{"formula": "reaction TiCpCl3* → TiCpCl2* + Cl* on Si-terminated C49-TiSi2(021) (axes a < c < b)", "xc": "rev-vdW-DF2", "remark": "this method puts whole depositions too far uphill; the surface itself rearranges", "ΔE of reaction with adsorbates at infinite separation [eV]": -1.94}
{"formula": "charge-compensated La/Al co-doped polar orthorhombic HfO₂ (Pca2_1) with La on 3.12% and Al on 3.12% of cation sites and vacancies on 1.56% of O sites", "case": "zero stress, single Hf₃₀LaAlO₆₃ SQS cell, homogeneous polarization switching with polar and spacer layers interchanged", "xc": "r2SCAN+rVV10", "remark": "another path to the same state is lower", "saddle-point volume per cation site [Å^3]": 35.27, "calculated band gap E_g (at the transition state) [eV]": 4.00}
{"formula": "bare CoSi2(111), ending in a Si-Co-Si trilayer", "case": "surface Co atom (bonded to 7 Si, and to C of the adsorbate; 0.3 Å below the adsorbate-free surface's top heavy atom) beside intact adsorbed CO, coverage 0.91 per nm²", "xc": "r2SCAN on r2SCAN+rVV10 geometries", "ground-state Bader charge of Co [e]": -0.67, "atoms-in-molecules (AIM) charge on Co with the core vacancy present and its charge counted [e]": -0.47}
{"formula": "gaseous MoBr3", "case": "name: molybdenum tribromide", "xc": "ωB97M-V//ωB97X-D3(BJ)", "lowest-energy spin multiplicity": 4}
{"formula": "O vacancy near the interface of HfO₂/SiO₂ on Si(110)", "case": "0.6 Å into the amorphous SiO2 from interface 2, the first interface of SiO2 with HfO2, at a site bonded to 2 Hf + 1 Si", "xc": "TASK", "remark": "one site in one model; not converged with the cell's size; the same calculation in HSE06 missed its lab check", "effective correlation energy U (negative for negative-U behavior), charge state +1 [eV]": -0.97}
{"formula": "hydrogen-passivated germanium (110) surface outside the reaction site", "case": "reaction Cl* + H* → HCl(g) (recombinative desorption) at two bonded surface atoms (Ge-Cl and Ge-H), surface cell area 1.36 nm²", "xc": "HSE06-D3(BJ)//r2SCAN+rVV10 with a CCSD(T) cluster correction", "remark": "not checked against measurements", "E_rxn to fully separated products [eV]": 2.13, "ΔE_rxn (adsorbed products, before desorption) [eV]": 1.86, "desorption energy E_des (gaseous product) [eV]": 0.27}
{"formula": "amorphous oxide with a metal composition of In:Ga:Zn = 2:1:2", "case": "In atom (bonded to 5 O and 1 H; to 5 O without the defect; 2.44 Å from the defect) at interstitial H (charge -1; as H on metal; nearest metals Zn at 1.7 Å, In at 1.8 Å, In at 2.4 Å, In at 3.1 Å and Zn at 3.6 Å)", "xc": "r2SCAN", "remark": "not checked against measurements; a learned potential made the glass; usually not the lowest form at this charge; without the cell's charged background, about 0.2 eV higher per unit of positive charge; with the core hole its sign may differ", "In 1s binding energy shift in the initial-state approximation, relative to the In mean in the pristine film [eV]": 0.13, "defect-induced initial-state shift in the In 1s binding energy of the same atom [eV]": -0.14}
{"formula": "gaseous SiH2FBr", "case": "name: bromofluorosilane", "xc": "CCSD(T)//ωB97X-D3(BJ)", "vertical ionization energy [eV]": 11.29, "adiabatic ionization energy [eV]": 10.88}